{"formula": "Be2Y2GeO7(101) slab", "sg": "P-421m", "case": "Y-terminated, with O beneath", "xc": "r²SCAN", "vertical relaxation of surface yttrium (negative towards the centre of the slab) [angstrom]": -0.24}
{"formula": "Cs2Cr(SO4)2·6H2O(10-2) slab", "sg": "P21/c", "case": "H-terminated, with O, half a plane of H, half a plane of H, H and O beneath", "xc": "r²SCAN+U", "vertical relaxation of surface hydrogen (negative towards the centre of the slab) [angstrom]": 0.26}
{"formula": "MgTb2Ge2(110) slab", "sg": "P4/mbm", "case": "terminated by half a plane of Mg, with Tb beneath", "xc": "r²SCAN", "vertical relaxation of surface magnesium (negative towards the centre of the slab) [angstrom]": -0.10}
{"formula": "monoclinic HfO2(11-1) slab", "sg": "P21/c", "case": "O-terminated, with O and O beneath", "xc": "r²SCAN", "vertical relaxation of surface oxygen (negative towards the centre of the slab) [angstrom]": 0.00}
{"formula": "MoBiO4(100) slab", "sg": "Cmcm", "case": "MoBiO4-terminated, with MoBiO4 beneath", "xc": "r²SCAN", "vertical relaxation of surface bismuth (negative towards the centre of the slab) [angstrom]": -0.12, "vertical relaxation of surface molybdenum (negative towards the centre of the slab) [angstrom]": -0.10}
{"formula": "tetragonal TaAgO3(100) slab", "case": "O-terminated, with AgTaO beneath", "xc": "r²SCAN", "vertical relaxation of surface oxygen (negative towards the centre of the slab) [angstrom]": -0.10}
{"formula": "TaFeO4(001) slab", "sg": "P2/c", "case": "terminated by 2 O, with FeTa beneath", "xc": "r²SCAN+U", "vertical relaxation of surface oxygen (negative towards the centre of the slab) [angstrom]": -0.06}
{"formula": "YGa2", "sg": "P6/mmm", "case": "(10-10) surface, ending in Ga over Y", "xc": "r²SCAN", "vertical relaxation of surface gallium (negative towards the centre of the slab) [angstrom]": 0.15}
{"formula": "InLaBa2Te5(100) slab", "sg": "Cmc21", "case": "terminated by half a plane of InLaBa2Te5, with InLaBa2Te5 beneath", "xc": "r²SCAN+rVV10", "vertical relaxation of surface barium (negative towards the centre of the slab) [angstrom]": -0.24, "vertical relaxation of surface lanthanum (negative towards the centre of the slab) [angstrom]": -0.30, "vertical relaxation of surface indium (negative towards the centre of the slab) [angstrom]": -0.40}
{"formula": "MgZn3Se4", "sg": "I-42m", "case": "(001) surface, ending in half a plane of Zn over 2 Se", "xc": "r²SCAN", "vertical relaxation of surface zinc (negative towards the centre of the slab) [angstrom]": -1.20}
{"formula": "MoNb3O8(010) slab", "sg": "Cm", "case": "MoNb3O8-terminated, with MoNb3O8 beneath", "xc": "r²SCAN", "vertical relaxation of surface niobium (negative towards the centre of the slab) [angstrom]": -0.15, "vertical relaxation of surface molybdenum (negative towards the centre of the slab) [angstrom]": -0.09}
{"formula": "Al2GaAgSc4(0001) slab", "sg": "R-3m", "case": "terminated by half a plane of Ag, with Sc beneath", "xc": "r²SCAN", "vertical relaxation of surface silver (negative towards the centre of the slab) [angstrom]": -0.43}